Calculated properties

When an In atom (with a share of the trapped electrons; neighbours O at 2.10, 2.13 and 2.21 Å; nearest metal Zn at 3.01 Å; 2.43 Å from the defect) at interstitial H (charge -1; as a hydroxyl; nearest metals In at 2.4 Å, In at 2.7 Å, In at 2.8 Å, In at 2.8 Å and Zn at 3.2 Å) in amorphous indium zinc oxide with an atomic In:Zn ratio of 5:1 is calculated with HSE06 ΔSCF on r2SCAN geometries (remark: not checked against measurements; a learned potential made the glass; it may ionize in a larger cell; metals trap two of the electrons, and in HSE06 such forms are almost never as stable as charge +1; includes a lasting rearrangement of the glass; without the cell's charged background, about 0.2 eV higher per unit of positive charge), the core-level In 3d binding-energy shift (relative to its element's mean in the defect-free film) is -0.26 eV.